MgCd3SeTe3 (space group R3m), neutral Cd self-interstitial, 32-atom supercell, referenced to the pure elements / PET-MAD-S 1.6 (machine-learned potential) / defect formation energy: 1.9 eV
Pb7SSe2Te4 (space group P1), neutral antisite S on the Pb sublattice (site 1 of 7), 28-atom supercell, referenced to the pure elements / DFT-LDA / defect formation energy: 1.7 eV
Ta3TiV2C6 (space group P3m1), neutral Ta vacancy (site 3 of 3), 48-atom cell, from the pure elements / MACE-MPA-0 (machine-learned potential) / defect formation energy: 4.2 eV
Cd2Zn5S6Se (space group R3m), neutral missing Zn atom (site 2 of 5), 42-atom supercell, referenced to the pure elements / GGA-PBEsol (remark: doubtful) / defect formation energy: 3.9 eV
Ga6PAs5 (space group P-4m2), neutral antisite P on the As sublattice (site 2 of 3), 24-atom supercell, referenced to the pure elements / HSE (remark: doubtful: it includes the strain energy of another functional's geometry) / defect formation energy: 0.0 eV
Ga7P4AsSb2 (space group Cm), neutral Ga vacancy (site 2 of 7), 28-atom cell, from the pure elements / rMS-RPBEl (remark: doubtful: it includes the strain energy of another functional's geometry) / defect formation energy: 3.5 eV
Al7As5Sb2 (space group Cm), neutral interstitial Cu, 28-atom supercell, referenced to the pure elements / HSE (remark: doubtful: it includes the strain energy of another functional's geometry) / defect formation energy: 1.6 eV
SrCuInS3 (strontium copper indium sulfide) (space group Cmcm), neutral missing Sr atom, 36-atom supercell, referenced to the pure elements / MS0 (remark: doubtful: it includes the strain energy of another functional's geometry) / defect formation energy: 5.2 eV
intermetallic Hf3TiBi4 (space group Pmmn), neutral missing Hf atom (next to 5 Bi, 3 Hf and 1 Ti), 32-atom supercell, referenced to the pure elements / OFR2 (remark: doubtful: it includes the strain energy of another functional's geometry) / defect formation energy: 2.2 eV
Ca4HfNb3N8 (calcium hafnium niobium nitride) (space group R-3m), neutral missing Ca atom (site 1 of 2), 32-atom supercell, referenced to the pure elements / SevenNet-0 (machine-learned potential) / defect formation energy: 2.1 eV
Ca6GeO8 (space group Fm-3m), neutral interstitial Li, 30-atom supercell, referenced to the pure elements / GGA-PBEsol (remark: doubtful) / defect formation energy: -0.2 eV
In8N3As5 (space group Pmm2), neutral In vacancy (site 5 of 5), 32-atom cell, from the pure elements / GGA-PBEsol / defect formation energy: 2.5 eV